Computed values

Crystal  Space group  System  Theory  Remark  Result
baddeleyite-type HfO₂  -  V_O-N_O associate, charge +1, on the O site with 3 Hf at 2.04 to 2.14 Å and the O site with 4 Hf at 2.14 to 2.25 Å, atom: O with 4 Hf at 2.02 to 2.29 Å, 4.1 Å from the defect  PBEsol ΔSCF on r2SCAN geometries  such values missed their lab check  ΔEB(O 1s) relative to the same site in the perfect lattice 0.56 eV; O 1s core-level binding energy shift relative to the average over O sites in the perfect crystal 0.80 eV
ZnGaInO₄  P2/m  point defect Ir_Ga, no cation disorder, net spin moment per supercell 1 μB in charge state +1 and 2 μB in charge state 0  HISS  such values missed their lab check  Franck–Condon energy EFC in final charge state +1, from the ground-state geometry of initial charge state 0 1.29 eV; Huang–Rhys factor on the q = +1 potential energy surface, starting from the q = 0 structure 27; accepting-mode phonon energy ħΩ for charge state +1, along the +1/0 configuration coordinate 45 meV; Franck–Condon energy EFC in final charge state 0, from the ground-state geometry of initial charge state +1 1.31 eV; Huang–Rhys factor on the q = 0 potential energy surface, starting from the q = +1 structure 31; accepting-mode phonon energy ħΩ for charge state 0, along the +1/0 configuration coordinate 39 meV
Mo(CO)₃ on the (321) surface of molybdenum  -  -  rev-vdW-DF2  -  net Bader charge of the adsorbate -3.09 e; Δφ on adsorption at 1.11 nm² per adsorbate 0.29 eV; highest harmonic vibrational frequency of the adsorbate 1276 1/cm
Ge-Ge bond-breaking attack of HF₂⁻(aq) on the Ge(GeH₃)F₂-GeH₃ cluster model of germanium  -  3 additional explicit water molecules, 1 M etchant, associative mechanism  ωB97M-V/SMD//B3LYP-D4  this method missed its lab check; no saddle was found, so a constrained structure stands in for it  relative electronic energy of TS1 (Ge–F formation and H transfer, separated reactants set to zero) -22.4 kJ/mol
Al(C2H5)2I adsorbed on Al-terminated Al3Ta(110)  -  -  rev-vdW-DF2  this method missed its lab check on binding energies; some starts fell apart, so it may be short-lived  adsorption Gibbs free energy ΔG_ads(T, p) at T = 200 °C and p = 10 Pa, harmonic approximation -0.35 eV; adsorption Gibbs free energy ΔG_ads(T, p) at T = 300 °C and p = 10 Pa, harmonic approximation -0.06 eV; adsorption Gibbs free energy ΔG_ads(T, p) at T = 400 °C and p = 10 Pa, harmonic approximation 0.23 eV
Zr5GeSb3  P63/mcm  r2SCAN structure  r2SCAN + spin-orbit coupling  -  product of bulk resistivity and electron mean free path for current along a, with constant mean free path 33.0 ×10⁻¹⁶ Ω m²; ρ₀λ product along c (constant mean free path approximation) 18.5 ×10⁻¹⁶ Ω m²; ρλ (constant λ, from direction-averaged σ) 26.1 ×10⁻¹⁶ Ω m²
4H-SiC  P6₃mc  point defect Tiᵢ, 4H polytype, charge 0, spin 1, about Cs symmetry, nucleus: Si with 4 C at 1.80 to 1.98 Å and 1 Ti at 2.20 Å, 2.2 Å from the atom with the most spin  DD-PBE0 on HSE06 geometries  the ground state is unsure  net unpaired spin inside the atomic Voronoi polyhedron 0.031 electrons
amorphous mixed oxide of indium, gallium and zinc in the atomic proportions 2:1:1  -  O atom (bonded to 1 In and 2 Ga at 1.82 to 2.20 Å), quenched sample no. 4, free of defects  DFT-r2SCAN  such values missed their lab check; a learned potential made the glass; the sign means little, as η is near 1  ¹⁷O C_Q 4.61 MHz; η (EFG) 0.95
amorphous SiO2 with 4.1 OH per nm²  -  reaction O-H* + O-AlMe(OiPr)* → (O)2Al(OiPr)* + CH4 (later ligand exchange; following O-H* + AlMe2(OiPr) → O-AlMe(OiPr)* + CH4; the grafted Al is bonded to one O and one OH of the surface), 1.45 nm² cell  RPBE//r2SCAN+rVV10  r2SCAN+rVV10 missed its lab check on barriers; a higher saddle may lie on the way; one patch of a glass that a learned potential made  E_act 1.08 eV
gas-phase reaction GaMe2(OH) → GaMe(OH) + Me  -  -  r2SCAN-D4//PBE0-D3(BJ)  not checked against measurements  bond dissociation energy at 298 K (as an enthalpy) 285.6 kJ/mol
vacuum-separated ZrO₂ (111) slab containing 6 cation planes and constructed from the non-centrosymmetric orthorhombic structure (space group Pca2_1)  -  polar direction [001], 1×2 periodicity, OH⁻/H⁺ adsorbed on the positive/negative surface, 2 of each ion per 92 Å² cell  r2SCAN+rVV10  not checked against measurements; sensitive to the arrangement of H; the k-mesh can miss a band edge  electron affinity (EA) based on the bulk conduction band edge, on the face with positive polarisation charge 2.32 eV; E_vac − E_CBM(bulk) at the negative polar face 2.06 eV
bimolecular gas-phase abstraction step CH₃ + AlCl₃ → CH₃Cl + AlCl₂  -  -  ωB97X-D3(BJ)  -  q_Al (Hirshfeld, product 1) 0.41 e; d(C–Cl) of the new bond in the second product 1.77 Å; second-product Mayer bond order for the newly created C–Cl bond 0.97; Hirshfeld charge at the C center of the second product -0.08 e
(OH + H)/AlN(101̄0) (1 OH per top Al site, 1 H per top N site)  -  etch step *Al + *OH + HCl(g) → *Al-Cl + H2O(g) (HCl turning OH into H2O), cell area 0.93 nm²  HSE06-D3(BJ)//r2SCAN+rVV10  the saddle covers only a later part of the step; the surface is metastable, as it has a lower form  calculated gap between the highest occupied and lowest unoccupied levels of the thin slab at the TS, including surface states 5.84 eV
aqueous conversion of [Ce(HO2)2(H2O)5]⁺ (distorted tricapped trigonal prismatic, doublet, ligand bound by 2 O and 2 OH, protonated at coordinated O ×2) to [Ce(HO2)2(H2O)4]⁺ (square antiprismatic, doublet, ligand bound by 2 O and 2 OH, protonated at coordinated O ×2)  -  balanced by liquid water; ligand, in any protonation state: peroxide  r2SCAN-D4/SMD//B3LYP-D4 with no outer waters  not checked against measurements; Ce's f orbital was held fixed, which can move it by several kJ/mol  standard Gibbs energy change (ΔG°, 25 °C) -10.0 kJ/mol
wet-etch step in which aqueous OH⁻ breaks the Ga-N bond of the GaN cluster model GaCl₂(H₂O)-NH₂  -  3 extra explicit H2O, [etchant] = 1 M, hydrolysis pathway  LC-ωPBE-D3(BJ)/SMD//B3LYP-D4  this method missed its lab check; the change with temperature is unreliable; the metal has fewer neighbors than in many solids, so may react far more easily than its film; the metal may hold too few waters; ωB97M-V's barriers on metals are below measured ones  log10 of the per-bond transition state theory rate in s⁻¹ at 80 °C in 1 M etchant 8.8
CC(O)O on the (211) surface of iridium  -  -  r2SCAN+rVV10//rev-vdW-DF2  the same calculation in rev-vdW-DF2 missed its lab check  formation energy E_f with respect to gaseous CH₄, H₂O and H₂ 2.84 eV
SiH3(NMe2) adsorbed on bare β-Mo2N(001)  -  coverage 0.69 per nm², reacted: split into SiC2H7N (on Mo) and 2 × H (on Mo), 2 Si-H bonds opened  rev-vdW-DF2  the same calculation in r2SCAN+rVV10 missed its lab check; the surface is metastable, as it has a lower form; other products may be lower  reactive chemisorption energy, gas-phase reference (negative = exothermic) -3.25 eV
gas-phase dissociative electron attachment e⁻ + tBu-dad → (CH3)3CNCHCHNC(CH2)(CH3)2 + H⁻  -  parent molecule: 1,4-di-tert-butyl-1,4-diazabutadiene  ωB97M-V//ωB97X-D3(BJ)  not checked against measurements  thermodynamic threshold energy at 0 K 3.58 eV
interstitial hydrogen in amorphous indium gallium zinc oxide (In:Ga:Zn = 3:2:1)  -  in charge state +1, bonded as H–O(In)2(Zn) with O–In 2.15, 2.19 Å and O–Zn 2.42 Å, next O 1.75 Å from H  DFT-r2SCAN  a learned potential made the glass; this method's wavenumbers just missed their lab check  ν_O-H (harmonic) 3321 1/cm; O–H bond distance 0.985 Å; net Bader charge of H 0.60 e
OH/NH-covered β-Si₃N₄(0001), with 6.0 OH nm⁻² and 6.0 NH nm⁻²  -  bis(ethylcyclopentadienyl)ruthenium adsorbed on a full inhibitor layer of bis(dimethylamino)dimethylsilane (bound by SiMe2(NMe2)2 + H* → SiC4H12N* + C2H7N; 2.0 per nm²), less one molecule per cell,, supercell area 1.50 nm², p_gas = 10 Pa  transition-state theory on r2SCAN+rVV10  not checked against measurements; the slab has a lower form; with estimated vibrations  log10 of the equilibrium fractional coverage by the intact molecule at 250 °C, ignoring reactions -4.1
the gas-phase reaction Hf(CH3O)3Cp + HOSiH2OSiH2OH → Hf(OSiH2OSiH2OH)(CH3O)3 + CpH  -  second reactant: a molecular model of a pair of neighbouring silanols; surface modeled: silica  transition-state theory with Eckart tunneling on PBE0-D3(BJ)//ωB97X-D3(BJ)  not checked against measurements; a proton relay through the neighboring OH wasn't searched, and can be far lower; another of the model's groups binds in the highest saddle, which may lie too low  log10 of the high-pressure-limit rate constant (cm³ molecule⁻¹ s⁻¹) at 100 °C -16.3; log10 of the high-pressure-limit rate constant (cm³ molecule⁻¹ s⁻¹) at 200 °C -16.5; log10 of the high-pressure-limit rate constant (cm³ molecule⁻¹ s⁻¹) at 300 °C -16.5; log10 of the high-pressure-limit rate constant (cm³ molecule⁻¹ s⁻¹) at 400 °C -16.5
rutile TiO₂ codoped with 1 Al_Ti and 1 Ta_Ti per 8 f.u.  -  lowest-energy configuration found, (101) film coherently strained to MoO₂, space group P1  r2SCAN+rVV10  not checked against measurements; for one orientation of the dopants  O contribution to the valence band maximum 0.95; CBM Ti fraction 0.87; CBM Ta fraction 0.07; CBM O fraction 0.06
bare Cu(111) slab  -  reaction AlMe2(OiPr) → AlMe(OiPr)* + Me* (AlMe2(OiPr) = isopropoxodimethylaluminium) at a full inhibitor layer of butanethiol (bound by BuSH → C4H9S* + ½ H2; 6.1 per nm²), surface cell area 1.48 nm²  rev-vdW-DF2//r2SCAN+rVV10  not checked against measurements; from a constrained structure, not a true saddle; the inhibitors move aside, over an unknown barrier  transition-state energy relative to the separated reactants 4.50 eV; Ea from the adsorbed state 4.85 eV; inhibitor-induced shift in transition-state energy (inhibited minus uninhibited surface, each at its best site) 5.24 eV
dissociation of adsorbed AlClI₂ into AlI₂* and Cl* on Al-terminated θ-CuAl₂(001)  -  -  optB88-vdW//rev-vdW-DF2  the same calculation in rev-vdW-DF2 missed its lab check  ETS − EIS, with the adsorbed reactant as initial state 0.34 eV; transition-state energy relative to the gas-phase reactant -1.87 eV
O at an interstitial site in amorphous Ga-Zn oxide (Ga:Zn = 2:1 at. ratio)  -  at a site where it rests at charge 0 as a peroxide ion, with O bonded to Ga at 1.86 Å, Ga at 1.92 Å, and O bonded to Ga at 2.04 Å, Zn at 2.11 Å, Fermi level at the conduction band minimum, against ½O2  DFT-HSE06  a learned potential made the glass; not checked against measurements, and a related check on crystals missed; one site in one model  E_f (q = 0) 1.17 eV; E_f (q = -2) -2.41 eV
SiBrCl* on TiSi₂(131) (C54 phase, Si/Ti termination, cell with a < b < c)  -  -  rev-vdW-DF2  some starts fell apart, so it may be short-lived  net Bader charge of the adsorbate -0.78 e; Δφ on adsorption at 1.11 nm² per adsorbate 0.32 eV; highest harmonic vibrational frequency of the adsorbate 342 1/cm
aqueous conversion of [VO(C2H5NO2)(OH)2(H2O)2]⁺ (distorted octahedral, singlet, ligand bound by 1 carboxyl O, protonated at amine N) to [VO(C2H5NO2)(OH)2]⁺ (tetrahedral, singlet, ligand bound by 1 carboxyl O, protonated at amine N)  -  balanced by liquid water; ligand, in any protonation state: glycinate  r2SCAN-D4/SMD//B3LYP-D4 with no outer waters  not checked against measurements  standard Gibbs energy change (ΔG°, 25 °C) -1.5 kJ/mol
gas-phase dissociative ionization e⁻ + W(O)Me2 → WMe2 + O⁺ + 2 e⁻  -  -  ωB97M-V//ωB97X-D3(BJ)  not checked against measurements; a ground state's spin is unsure  thermodynamic threshold energy at 0 K 21.41 eV
Si(110) bearing one H per top Si atom, following adsorption of 3.2 HCl per nm²  -  1.25 nm² supercell  r2SCAN+rVV10  a rebuilt layer, which a real surface needn't reach; from a provisional projection  pre-modification mean ICOHP of intact back bonds to Si for lifted surface Si coordinated by 2 added Cl -5.58 eV; bond-averaged ICOHP of the back bonds to Si left intact by the modification (modified surface, outwardly displaced surface Si bound to 2 added Cl) -5.59 eV
non-polar Pbcn phase of HfO₂ with 3.12% of the cations replaced by Ti  -  cell and ions relaxed to zero stress, single Hf₃₁TiO₆₄ SQS cell  DFT-PBEsol  not checked against measurements  calculated band gap (counting any defect levels) 3.6 eV
HfO₂ in the polar orthorhombic Pca2_1 structure with Al replacing 6.25% of the cations and O vacancies on 1.56% (compensating) and 1.56% (uncompensated) of the O sites  -  cell and ions relaxed to zero stress, single Hf₃₀Al₂O₆₂ SQS cell  DFT (LDA)  not checked against measurements  mean static relative permittivity at constant strain 22.0; orientationally averaged ε∞ 5.31; static dielectric constant for E ∥ a (long axis), clamped cell 19.5; constant-strain static dielectric constant, b-axis component 23.3; polar-axis (c) static dielectric constant, strain-clamped 23.3
anatase polymorph of TiO₂ doped substitutionally with 1 Al (for Ti) and interstitially with 1 H per 8 formula units  -  lowest-energy arrangement identified, zero stress, space group P1, ideal anatase setting with a ≤ b, monodomain, clamped (constant-strain) response at 0 K  DFT (LDA)  the same calculation in r2SCAN+rVV10 missed its lab check  large-signal εr (E ∥ b, ±1 MV/cm) 44.2; induced polarization along b at 1 MV/cm (stiffer sense) 3.82 μC/cm²; stored energy density at 1 MV/cm along the b axis for the stiffer field polarity 1.89 J/cm³; induced polarization along b at 1 MV/cm for the field polarity with the larger response 3.84 μC/cm²; energy storage density at 1 MV/cm along b, in the softer direction 1.91 J/cm³